## ilmenite NaBiO$_3$ (No. 148), shear strain of +1.8% between the [11-20] and [1-100] directions
PBE+D3 results
energy relative to the unstrained cell: 0.497 meV/atom
shear stress: 0.648 GPa